DFT results

Ru(0001)-p(2×2)-O (θ = 1/4, hcp sites), Ru atom (in C9H9O3Ru; bonded to 7 C) of the adsorbed product of the step Ru(dmbd)(CO)3 → C9H9O3Ru* + H* (Ru(dmbd)(CO)3 dissociates at a C-H bond of one of the diene's methyls; dmbd = 2,3-dimethylbutadiene), adsorbed at a surface density of 0.99 × 10¹⁴ per cm² by RPBE ΔSCF on r2SCAN+rVV10 geometries (remark: its lab check passed, but had no case like this; the product may have lower forms; less sure for a transition metal in a compound) => binding energy of the Ru 3d5/2 photoemission line (zero at the Fermi level, calibrated using one measured line) 280.84 eV, EB(Ru 3d5/2) − EB(substrate Ru 3d5/2) 0.85 eV